Computed values

compound	space group	system	functional	remark	result
rhombohedral BiLiS2	#166	-	G0W0 with the Wannier-Mott model (from r2SCAN)	with the binding by the Wannier-Mott model	calculated G0W0+BSE optical gap 2.14 eV
BaPt	Fm-3m	(100) surface	r2SCAN meta-GGA	-	ionization energy 4.03 eV
monoclinic SnAl2O5	#10	temperature: 300, grain: 20	r2SCAN meta-GGA	-	highest principal lattice thermal conductivity (LTC) at 300 K from an r2SCAN phonon BTE calculation 40.28 W/m·K; κL (avg., isotopically pure, 300 K, r2SCAN-BTE) 25.82 W/m·K; 4-phonon to total scattering rate ratio for heat-carrying modes (phonon BTE, r2SCAN, 300 K) 14.8 %; Λ50 at 300 K (phonon BTE, r2SCAN) 64.6 nm; phononic thermal conductivity κph parallel to the crystallographic a axis at 300 K from the BTE at the r2SCAN level 20.01 W/m·K; phonon thermal conductivity along b at 300 K from r²SCAN Boltzmann transport calculations 40.28 W/m·K
keatite (SiO2)	P43212	-	r2SCAN meta-GGA	-	wavenumber of the softest optical phonon 14 1/cm; width of the negative-permittivity region between 770 and 1250 cm⁻¹ 110 1/cm
tetragonal TiScSbO6	#102	temperature: 300, grain: 20	Boltzmann equation in r2SCAN	-	direction-averaged lattice contribution to the thermal conductivity at 300 K from Boltzmann transport theory at the r2SCAN level 12.58 W/m·K; smallest principal value of the lattice thermal conductivity tensor at 300 K from the Boltzmann transport equation with r²SCAN 12.43 W/m·K; lattice thermal conductivity anisotropy ratio κ_max/κ_min at 300 K (BTE, r2SCAN) 1.04; ⟨Γ/ω⟩ (phonon BTE, r2SCAN, 300 K) 1.72 %; off-diagonal fraction κOD/κL at 300 K (BTE, r2SCAN) 5.05 %; r²SCAN κl,avg at T = 300 K and grain size d = 20 nm 4.9 W/m·K
rhombohedral Sn3As4	#148	-	r2SCAN meta-GGA	-	calculated E_gap 0.00 eV
orthorhombic SnIn3CdP5	#20	-	r2SCAN+rVV10	-	bulk modulus B0 69 GPa
orthorhombic Bi7Sm3	#71	-	linear response in r2SCAN	-	λ 0.78